r2SCAN meta-GGA gives a Zn atom (bonded to 5 O; 3.58 Å from the defect) at an O vacancy (charge 0; the missing O was bonded to 1 In, 1 Ga and 2 Zn; nearest metals Ga at 1.5 Å, In at 1.9 Å, Zn at 2.4 Å, Zn at 2.5 Å and Zn at 3.6 Å) in amorphous InGaZnO4 of low density (5.24 g/cm³) (remark: such values missed their lab check; a learned potential made the glass; the sign means little, as η is near 1) a C_Q (e²qQ/h) of ⁶⁷Zn of -22.1 MHz and an electric-field-gradient (EFG) asymmetry η of 0.90.